DFT (PBEsol) run on Ba₂In₃Bi₂, (100)-oriented film, ~12 Å thick, indexed on the ordered crystal's axes, outermost Bi replaced by As finished: E_vac − EF = 3.26 eV
DFT-LDA run on BaSr2Cu [R-3m] (remark: doubtful: it includes the strain energy of another functional's geometry) finished: enthalpy of formation = 0.11 eV/atom
DFT (PBEsol) run on CaIrCoSi₂ (100) surface [I4̄m2], 4.0 Å thick layer finished: mean density of states in a window of roughly ±0.2 eV centred on EF = 0.899 states/eV per atom, spin polarisation of the electronic states near the Fermi level = -36.18 %, max. atomic spin moment ms = 0.478 Bohr magnetons
hybrid DFT (HSE06) run on CdZn₄S₂Te₃ (112̄0) surface [R3m], 8.3 Å thick layer finished: calculated band gap Eg = 2.58 eV
PET-OMAD-S (machine-learned potential) run on Ca2GaGeAs [P21/m] (remark: without LO-TO splitting) finished: highest optical phonon frequency at Γ = 284 1/cm
HSEsol run on Mg₂IrAl₃ [P6₃/mmc], neutral antisite Ir on the Al sublattice, cell size N_atoms = 36 finished: mean density of states in a window of roughly ±0.4 eV centred on EF = 0.332 states/eV per atom
DFT (r2SCAN) run on Zr₃NbC₄ [Cmmm], substitutional Hf on the Zr site (site 1 of 2), 1 out of 12 finished: mean density of states in a window of roughly ±0.4 eV centred on EF = 0.229 states/eV per atom
DFT (r2SCAN) run on SrMg₅ [P6/mmm], substitutional Pb on the Mg site (6-fold site), 6.67% Pb-doped finished: volumetric strain based on volume per atom = 0.225 %